Simulation summary

Q: What does LAK on r2SCAN geometries give for a Zn atom (bonded to 5 O at 1.92 to 2.33 Å) in a-InGaZnO4 at a low density of 5.53 g/cm³ (undefected host, quenched structure no. 2) (remark: such values missed their lab check; a learned potential made the glass)?
A: The nuclear quadrupole coupling constant C_Q of ⁶⁷Zn is 18.0 MHz.